Simulation summary

Formula  System  Method  Remark  Result
Si(111), with one H on each top Si atom  etch step (*Si)3SiF + H2O(g) → (*Si)2SiF(OH) + *SiH (H2O breaking the Si-Si back bond), 1.15 nm² cell  ωB97M-V//r2SCAN+rVV10  r2SCAN+rVV10 missed its lab check on barriers  forward activation barrier starting from the adsorbed reactant 1.80 eV; energy of the TS referenced to the separated reactants 1.59 eV; activation barrier in the reverse direction 1.90 eV
hydroxylated (101) surface of α-cristobalite SiO2, 4.9 OH nm⁻², all single silanols  reaction OH* + MeSO3H → O3SMe* + H2O (surface group's replacement), cell cross-section 1.63 nm² parallel to the surface  rev-vdW-DF2//r2SCAN+rVV10  not checked against measurements  surface reaction barrier from the adsorbed reactant, E_act 0.97 eV; apparent barrier referenced to separated reactants 0.04 eV; reverse activation energy from the adsorbed products 0.77 eV